DFT results

When KZnP [P-6m2] is calculated with AM05, the hole mass (harmonic mean over directions) is 0.241 m_e.

When ordered Sc<sub>0.5</sub>In<sub>0.5</sub>N [R3m] is calculated with PBE, the hole mass (harmonic mean over directions) is 0.925 m_e.

When ordered Sc<sub>0.5</sub>Al<sub>0.5</sub>N [P-4m2] (-0.75% biaxial strain in the (100) plane) is calculated with PBEsol, the hole mass (harmonic mean over directions) is 1.864 m_e, the energy relative to the unstrained cell is 1.499 meV/atom and the mean in-plane stress, positive in tension is -2.480 GPa.

We ran PBEsol on α-calcium difluoride and found that its hole mass (harmonic mean over directions) is 1.899 m_e.

When zinc-blende BP [F-43m] (-4.5% biaxial strain in the (111) plane, other dimensions held) is calculated with PBEsol, the hole mass (harmonic mean over directions) is 0.283 m_e, the energy relative to the unstrained cell is 77.23 meV/atom and the mean in-plane stress, positive in tension is -25.50 GPa.

When CuAu-ordered Ga<sub>0.5</sub>Al<sub>0.5</sub>N [P-4m2] (+2.4% biaxial strain in the (001) plane) is calculated with PBE (remark: doubtful), the hole mass (harmonic mean over directions) is 0.547 m_e.

We ran PBE on CaS (calcium monosulfide) [Fm-3m] (on the lattice of SrS) and found that its hole mass (harmonic mean over directions) is 0.551 m_e.

We ran mBJ on AlIn<sub>2</sub>P<sub>2</sub>As [I-4m2] and found that its hole mass (harmonic mean over directions) is 0.271 m_e.

When ZnO (zinc monoxide) (+2% biaxial strain in the (0001) plane) is calculated with PBE, the hole mass (harmonic mean over directions) is 0.387 m_e, the energy relative to the unstrained cell is 6.413 meV/atom and the mean in-plane stress, positive in tension is 4.035 GPa. When unstrained ZnO (wurtzite, P63mc) is measured, the hole mass is 0.59 m_e (single value).

When TiCoAs [F-43m] (on the lattice of TiCoSb) is calculated with r2SCAN, the hole mass (harmonic mean over directions) is 0.624 m_e and the largest spin moment on one atom is 0.000 μB.

When GaBPSb [P3m1] is calculated with PBEsol+SOC, the hole mass (harmonic mean over directions) is 0.233 m_e.

We ran PBE on ZnSiN<sub>2</sub> (zinc silicon nitride) [P3m1] and found that its hole mass (harmonic mean over directions) is 0.582 m_e, its shear modulus (Hill average) is 91.43 GPa, its Young's modulus (Hill average) is 231.8 GPa, its elastic constant C11 is 299.3 GPa and its elastic constant C12 is 113.1 GPa.

When MgTe (magnesium telluride) [F-43m] is calculated with WC, the hole mass (harmonic mean over directions) is 0.404 m_e.

We ran revPBE on rock-salt barium monotelluride [Fm-3m] and found that its hole mass (harmonic mean over directions) is 0.288 m_e.

We ran PBEsol on gamma-copper monoiodide and found that its hole mass (harmonic mean over directions) is 0.370 m_e, its shear modulus (Hill average) is 16.57 GPa, its Young's modulus (Hill average) is 44.71 GPa, its elastic constant C11 is 62.02 GPa, its elastic constant C12 is 42.95 GPa and its elastic constant C44 is 24.00 GPa. In experiments on it, the hole mass is 1.4 m_e (γ), the C11 is 45.1 GPa (sphalerite), the C12 is 30.7 GPa (sphalerite) and the C44 is 18.2 GPa (sphalerite).

We ran r2SCAN on CuPt-ordered GaAlAs2 [R3m] and found that its hole mass (harmonic mean over directions) is 0.180 m_e.

We ran rev-vdW-DF2 on MgO (magnesium monoxide) (+0.8% uniaxial strain along [001]) and found that its hole mass (harmonic mean over directions) is 0.853 m_e, its energy relative to the unstrained cell is 0.446 meV/atom and its uniaxial stress, positive in tension is 1.881 GPa.

We ran GLLB-SC on calcite-type zinc(II) carbonate and found that its hole mass (harmonic mean over directions) is 1.791 m_e.

We ran WC on LaYO<sub>3</sub> (lanthanum yttriate) [P3m1] (remark: doubtful) and found that its hole mass (harmonic mean over directions) is 1.128 m_e.

When InI (indium monoiodide) [Cmcm] is calculated with LDA, the hole mass (harmonic mean over directions) is 0.172 m_e.

We ran r2SCAN on half-Heusler TiNiSi and found that its hole mass (harmonic mean over directions) is 1.015 m_e.

When MgSiS<sub>3</sub> [R-3] is calculated with mBJ, the hole mass (harmonic mean over directions) is 0.806 m_e.

When wurtzite cadmium(II) selenide [P6<sub>3</sub>mc] (at 4 GPa) is calculated with PBE, the hole mass (harmonic mean over directions) is 0.192 m_e. Experiment gives CdSe (wurtzite, P63mc) at ambient pressure a hole mass of 0.63 m_e (density-of-states, valence band v1).

We ran PBEsol on zinc-blende carborundum and found that its hole mass (harmonic mean over directions) is 0.491 m_e. In experiments on it, the hole mass is 0.45 m_e (3C).